At the HSE level, a neutral O vacancy (4-fold site) in Sr2ScSbO6 [C2/m] (30-atom cell, from the pure elements) (remark: doubtful: it includes the strain energy of another functional's geometry) shows a formation energy of 4.26 eV.
At the r²SCAN level, a neutral vacancy on the Br sublattice in Ca2H3Br [P-3m1] (vs. pure elements, 54 atoms/cell) shows a formation energy of 4.48 eV.
According to SOGGA, neutral Pt on the Si site in YPtSi [Pnma] (vs. pure elements, 24 atoms/cell) has a formation energy of 0.79 eV.
According to optB88-vdW, a neutral vacancy on the Zn sublattice in ZnGaBi [F-43m] (vs. pure elements, 24 atoms/cell) (remark: doubtful) has a formation energy of 0.27 eV.
At the rev-vdW-DF2 level, neutral Rh on the Ge site in YRhAl4Ge2 [R-3m] (vs. pure elements, 32 atoms/cell) (remark: doubtful: it includes the strain energy of another functional's geometry) shows a formation energy of 0.19 eV.
At the LDA level, neutral Y on the Sn site (site 2 of 2) in Y8InSn5 [I-4] (vs. pure elements, 28 atoms/cell) (remark: doubtful: it includes the strain energy of another functional's geometry) shows a formation energy of 3.19 eV.
According to r²SCAN+D3(BJ), a neutral vacancy on the Ca sublattice in Ca2LaN2 [R-3m] (vs. pure elements, 35 atoms/cell) has a formation energy of 2.95 eV.
At the PET-MAD-S 1.6 (machine-learned potential) level, neutral Y on the In site (site 1 of 4) in MgY2In9 [P4/mmm] (vs. pure elements, 24 atoms/cell) shows a formation energy of -1.00 eV.
According to PET-OMat-S (machine-learned potential), a neutral Bi interstitial in CsRbCa2Bi2 [P4mm] (24-atom cell, from the pure elements) has a formation energy of 1.09 eV.
At the GGA-PBEsol level, neutral Pt on the Pd site in Sc4RhPt2Pd [R-3m] (vs. pure elements, 32 atoms/cell) shows a formation energy of -0.50 eV.
According to r²SCAN, the neutral Ag self-interstitial in SrAgIn2Sn [I4mm] (vs. pure elements, 25 atoms/cell) has a formation energy of 1.64 eV.
At the GGA-PBEsol level, a neutral vacancy on the P sublattice (site 2 of 8) in GaAl7P8 [P3m1] (vs. pure elements, 48 atoms/cell) shows a formation energy of 3.96 eV.